| compound | system | method | remark | result |
|---|---|---|---|---|
| Zr-substituted rutile TiO2 (1 Zr_Ti per 8-f.u. cell) | (110) film at -2% biaxial strain, space group Imm2 | r2SCAN+rVV10 | not checked against measurements; for one orientation of the dopants | mean bond length of Ti 1.939 Å; shortest bond of Ti 1.878 Å; effective coordination number of Ti 5.9; largest displacement of Ti from its ideal site 0.11 Å; mean bond length of Zr 2.049 Å; shortest bond of Zr 2.022 Å |
| TiO2 anatase | film orientation: (112), biaxial strain: -2%, SG: C2/c | r2SCAN+rVV10 | not checked against measurements | mean bond length of Ti 1.937 Å; shortest bond of Ti 1.915 Å; effective coordination number of Ti 6; largest displacement of Ti from its ideal site 0.05 Å; largest displacement of O from its ideal site 0.04 Å |